| formula | system | functional | remark | result |
|---|---|---|---|---|
| underdense amorphous InGaZnO4 of density 5.53 g/cm³ | In atom (bonded to 5 O and 1 H; to 6 O without the defect; 2.03 Å from the defect) at an O vacancy holding one H (charge +1; as H on metal; the missing O was bonded to 3 In and 1 Ga; nearest metals Ga at 1.9 Å, In at 2.3 Å, In at 2.4 Å, In at 2.5 Å and In at 3.0 Å) | DFT-r2SCAN | such values missed their lab check, which had only other elements; a learned potential made the glass | quadrupole coupling constant C_Q of ¹¹⁵In 150 MHz; asymmetry ηQ of the quadrupole coupling tensor 0.20 |
| In-Ga-Zn oxide (amorphous, 5:1:6 metal atomic ratio) | In atom (bonded to 6 O; 3.50 Å from the defect) at an O vacancy holding two H (charge 0; as two H on metals; the missing O was bonded to 1 In and 3 Zn; nearest metals Zn at 1.9 Å, Zn at 1.9 Å, In at 2.1 Å, Zn at 2.2 Å and In at 3.6 Å) | HSE06 on r2SCAN geometries | such values missed their lab check, which had only other elements; a learned potential made the glass | quadrupole coupling constant C_Q of ¹¹⁵In -171 MHz |
| In-Ga-Zn oxide (amorphous, 3:1:2 metal atomic ratio) | In atom (bonded to 5 O; 3.83 Å from the defect) at interstitial H (charge +1; as a hydroxyl; nearest metals Zn at 2.5 Å, In at 2.5 Å, Zn at 2.7 Å, In at 2.8 Å and Ga at 3.5 Å) | LAK on r2SCAN geometries | such values missed their lab check, which had only other elements; a learned potential made the glass; includes a lasting rearrangement of the glass | quadrupole coupling constant C_Q of ¹¹⁵In -150 MHz |
| a-InZnO (In:Zn = 1:3) | In atom (bonded to 6 O at 2.12 to 2.30 Å) (the lower in coupling of 2 such), quenched sample no. 3, free of defects | DFT-r2SCAN | such values missed their lab check, which had only other elements; a learned potential made the glass | quadrupole coupling constant C_Q of ¹¹⁵In -73 MHz; asymmetry ηQ of the quadrupole coupling tensor 0.34 |
| amorphous In-Ga-Zn oxide (In:Ga:Zn = 4:1:1) | In atom (bonded to 5 O at 2.05 to 2.19 Å), defect-free, quenched sample 3 | r2SCAN with semicore states | such values missed their lab check, which had only other elements; a learned potential made the glass | quadrupole coupling constant C_Q of ¹¹⁵In -207 MHz |
| In-Ga-Zn oxide (amorphous, 1:3:2 metal atomic ratio) | In atom (bonded to 5 O at 2.02 to 2.33 Å), quenched sample no. 1, free of defects | LAK on r2SCAN geometries | such values missed their lab check, which had only other elements; a learned potential made the glass | quadrupole coupling constant C_Q of ¹¹⁵In -320 MHz |
| In-Ga-Zn oxide (amorphous, 2:3:1 metal atomic ratio) | In atom (with a share of the trapped electrons; neighbours O at 2.12, 2.14, 2.17 and 2.22 Å; nearest metal Ga at 2.75 Å; 3.86 Å from the defect) at interstitial H (charge -1; as a hydroxyl; nearest metals Ga at 2.5 Å, Ga at 2.7 Å, In at 2.8 Å, In at 3.0 Å and Ga at 3.2 Å) | DFT-r2SCAN | such values missed their lab check, which had only other elements; a learned potential made the glass; it may ionize in a larger cell; metals trap two of the electrons, and in HSE06 such forms are almost never as stable as charge +1; the sign means little, as η is near 1 | quadrupole coupling constant C_Q of ¹¹⁵In 213 MHz; asymmetry ηQ of the quadrupole coupling tensor 0.89 |
| amorphous In-Ga-Zn oxide (In:Ga:Zn = 5:1:3) | In atom (bonded to 6 O; 2.53 Å from the defect) (the lower in coupling of 2 such) at interstitial H (charge +1; as a hydroxyl; nearest metals In at 2.5 Å, In at 2.5 Å, In at 3.0 Å, In at 3.0 Å and In at 3.0 Å) | DFT-r2SCAN | such values missed their lab check, which had only other elements; a learned potential made the glass | quadrupole coupling constant C_Q of ¹¹⁵In -222 MHz; asymmetry ηQ of the quadrupole coupling tensor 0.50 |